According to DFT (r2SCAN), rhombohedral Al<sub>4</sub>ZnMgO<sub>8</sub> (R3m, #160) has a compression modulus of 208 GPa.
According to r²SCAN+rVV10, BaCHF2 (P-3) has a compression modulus of 53 GPa.
At the r²SCAN+rVV10 level, tetragonal AlNaGeSe<sub>4</sub> (I-4, #82) shows a compression modulus of 25 GPa.
According to DFT (r2SCAN), hexagonal Ga<sub>3</sub>CuAc<sub>2</sub> (P6/mmm, #191) has a compression modulus of 63 GPa.
According to r²SCAN+U, monoclinic BiLaO<sub>3</sub> (C2/m, #12) has a compression modulus of 46 GPa.
According to DFT (r2SCAN), rhombohedral ThRb<sub>3</sub>SbO<sub>6</sub> (R-3c, #167) has a compression modulus of 48 GPa.
At the DFT (r2SCAN) level, NdCuS2 (P21/c) shows a compression modulus of 81 GPa.
At the DFT (r2SCAN) level, cubic SnPd<sub>2</sub>Y (Fm-3m, #225) shows a compression modulus of 118 GPa.
According to DFT (r2SCAN), tetragonal V<sub>2</sub>TaSi (P4<sub>2</sub>/mmc, #131) has a compression modulus of 201 GPa.
At the r²SCAN+rVV10 level, hexagonal Ir<sub>6</sub>Li<sub>6</sub>Na<sub>2</sub>As<sub>7</sub> (P-6, #174) shows a compression modulus of 101 GPa.
According to DFT (r2SCAN), TiTa3Si2 (F222) has a compression modulus of 208 GPa.
At the r²SCAN+rVV10 level, orthorhombic RhBiBa<sub>2</sub>O<sub>5</sub> (Cmcm, #63) shows a compression modulus of 97 GPa.
At the DFT (r2SCAN) level, LiZnVO4 (R3) shows a compression modulus of 74 GPa.
At the r²SCAN+rVV10 level, La7BiO12 (Pa-3) shows a compression modulus of 122 GPa.
At the DFT (r2SCAN) level, PbHgCd4O4(BO3)2 (Pnma) shows a compression modulus of 124 GPa.
According to DFT (r2SCAN), tetragonal InCuSiS<sub>4</sub> (I-4, #82) has a compression modulus of 47 GPa.
At the r²SCAN+rVV10 level, BaPbS2 (C2/c) shows a compression modulus of 38 GPa.
According to r²SCAN+U, DyCu31O48 (R3) has a compression modulus of 196 GPa.
At the DFT (r2SCAN) level, tetragonal Zn<sub>10</sub>Mg<sub>5</sub>Cu<sub>2</sub>Te<sub>16</sub> (I-42m, #121) shows a compression modulus of 45 GPa.
At the r²SCAN+rVV10 level, MgCd3S4 (Pm-3m) shows a compression modulus of 85 GPa.
According to DFT (r2SCAN), triclinic Zr<sub>16</sub>O<sub>7</sub>N<sub>17</sub> (P1, #1) has a compression modulus of 215 GPa.
At the DFT (r2SCAN) level, In5Se (C2/m) shows a compression modulus of 33 GPa.
At the r²SCAN+rVV10 level, orthorhombic Si<sub>2</sub>BC<sub>2</sub>P (Cmc2<sub>1</sub>, #36) shows a compression modulus of 203 GPa.
At the r²SCAN+rVV10 level, BaCaAl4Si4O16 (P-3) shows a compression modulus of 101 GPa.